{"compound": "orthorhombic Ca2Cu", "space_group": "No. 62", "method": "r2SCAN", "imaginary part of the interband dielectric function at 3 eV": 3.7, "imaginary part of the interband dielectric function at 5 eV": 2.9}
{"compound": "rhombohedral Y8Te3Se3S", "space_group": "No. 166", "method": "r2SCAN+rVV10", "imaginary part of the interband dielectric function at 3 eV": 4.2, "imaginary part of the interband dielectric function at 5 eV": 5.1}
{"compound": "cubic Ti3ZnN", "space_group": "No. 221", "method": "r2SCAN", "imaginary part of the interband dielectric function at 3 eV": 11, "imaginary part of the interband dielectric function at 5 eV": 6.3}
{"compound": "tetragonal TiPd6Cu", "space_group": "No. 123", "method": "r2SCAN", "imaginary part of the interband dielectric function at 3 eV": 17, "imaginary part of the interband dielectric function at 5 eV": 5.2}